Computed values

GGA-PBEsol gives a (110) slab of intermetallic IrRh (Pmmn) (8.8 Å film) an E_vac − EF of 5.47 eV. HSE03 predicts that Li substituting for Ag in hcp Ag (P63/mmc) (1 in 36) has a DOS within ~0.4 eV of EF of 0.247 states/eV per atom. r2SCAN+D3(BJ) predicts that a (010) slab of Ge3Si (Pmm2) (13.0 Å film, hydrogen-capped) has a valence band maximum below the vacuum level of 4.35 eV. r2SCAN+D3(BJ) predicts that a two-dimensional crystal of W3MoS4Te4 has a valence band maximum below the vacuum level of 5.22 eV. HSE gives cadmium zinc selenide (Cd3ZnSe4) (P-43m) a calculated widest DOS gap near the Fermi level EF of 1.669 eV and a calculated gap between the highest occupied and lowest unoccupied levels of 1.669 eV. MS-PBEl gives the neutral Al self-interstitial in indium gallium aluminum antimonide (In3Ga3AlSb7) (P1) (28-atom cell) a calculated gap between the highest occupied and lowest unoccupied levels of 0.000 eV. WC gives CaCdZnNAs (P21/m) (remark: doubtful: the gap is so narrow that the bands may be crossed or inverted) a calculated energy gap of 0.04 eV. r²SCAN gives a sheet of Hf5Se6Te4 an electron affinity (EA) of 4.82 eV. DFT-LDA predicts that niobium iron boride (Nb2FeB2) (P4/mbm) has a calculated energy gap of 0.00 eV. HSE gives the (110) surface of Y3PdZn2 (P4/mmm) (9.9 Å film) a calculated energy gap of 0.00 eV. GFN1-xTB (tight binding) predicts that Nb substituting for Mo (site 1 of 2) in WTiMo2S8 (P3m1) (1 in 6) (remark: doubtful: it relaxed to a cell whose proportions differ from the given one's by over 8%) has a DOS within ~0.4 eV of EF of 0.396 states/eV per atom. GGA-PBEsol gives a (11-20) slab of indium gallium arsenide (InGaAs2) (R-3m) (3.9 Å film) (remark: doubtful) a DOS within ~0.2 eV of EF of 0.295 states/eV per atom. r²SCAN gives intermetallic Ni8CuAg5 (Amm2) a density of 9.757 g/cc, a mean nearest-neighbour distance of 2.496 Å, a lattice parameter along the a axis of 3.791 Å, a lattice constant b of 3.791 Å, a cell length c of 25.40 Å and an average distance d_avg from Cu to the 12 nearest atoms of 2.722 Å. HSE predicts that Mn substituting for Cu in BaCuSi (P-6m2) (1 in 12) has a ΔE_sub of 0.00 eV. AM05 predicts that RhPSe (P213) has a strong-absorption onset (α = 10 μm⁻¹) of 1.670 eV, a power reflection coefficient at 589 nm of 53.16 %, an optical constant n at 589 nm of 5.494, a 589 nm extinction coefficient of 2.179, an optical constant n at 193 nm of 1.373 and a 193 nm extinction coefficient of 2.097. r²SCAN gives an Au substitutional on Ni (site 1 of 3) in intermetallic Ni7Sn (P-6m2) (1 in 21) a ΔE_sub of -0.08 eV. GGA-PBEsol gives titanium iridium germanide (TiIrGe) (Pnma) a DOS within ~0.4 eV of EF of 0.675 states/eV per atom. MS0 predicts that a (100) slab of palladium silver oxide (PdAgO2) (C2/m) (11.5 Å film) has a valence band maximum below the vacuum level of 4.29 eV. optB88-vdW gives the (010) surface of Si3CSn2 (Cm) (5.8 Å film) a DOS within ~0.2 eV of EF of 0.386 states/eV per atom. GGA-PBEsol predicts that N substituting for O in CaBiO2I (Cmcm) (1 in 12) has a ΔE_sub of 5.11 eV. r2SCAN+D3(BJ) gives a neutral Ta vacancy in intermetallic Ti5Ta2Pd (Fmm2) (32-atom cell) a DOS within ~0.4 eV of EF of 1.276 states/eV per atom. BEEF-vdW predicts that the (001) surface of LaGa3 (C2/m) (20.8 Å film) (remark: doubtful: it includes the strain energy of another functional's geometry) has a surface energy of 0.86 J/m2. DFT-LDA predicts that a (100) slab of scandium indium gallium nitride (Sc2InGa2N5) (C2/m) (10.4 Å film) has a valence band maximum below the vacuum level of 5.14 eV. MS-B86bl gives the (100) surface of ThRh2B2C (I4/mmm) (5.8 Å film) (remark: doubtful: it includes the strain energy of another functional's geometry) a surface energy of 2.28 J/m2. HSE gives the (010) surface of Hf2RuSi2 (C2/m) (6.0 Å film) a DOS within ~0.2 eV of EF of 0.571 states/eV per atom. r2SCAN+D3(BJ) gives a two-dimensional crystal of ZnAs2F12 (P-1) (1 layer) (remark: doubtful) a mh* (harmonic average over directions) of 6.202 mₑ. r²SCAN gives a (10-10) slab of zirconium tantalum aluminum carbide (ZrTaAlC) (P63mc) (13.7 Å film) a DOS within ~0.2 eV of EF of 0.526 states/eV per atom. GGA-PBEsol gives a (010) slab of Pb4SnSSe4 (C2/m) (6.4 Å film) a surface energy of 0.56 J/m2. TM predicts that Cu3NiTe2Se2 (Cmm2) has a DOS within ~0.4 eV of EF of 0.728 states/eV per atom and a mixing energy relative to Cu3NiTe4 and Cu3NiSe4 in the P-43m structure of -7.388 meV/atom. r²SCAN gives intermetallic Sc3HfCu2 (P4mm) a polycrystalline shear wave velocity of 2.597 km s⁻¹ and a Debye characteristic temperature from elastic data of 321.2 K. r²SCAN predicts that yttrium cadmium germanide (Y2CdGe2) (P4/mbm) has a DOS within ~0.4 eV of EF of 0.272 states/eV per atom. GGA-PBEsol predicts that a (010) slab of gold antimonide (Au3Sb2) (Ibam) (5.7 Å film) has an E_vac − EF of 4.59 eV.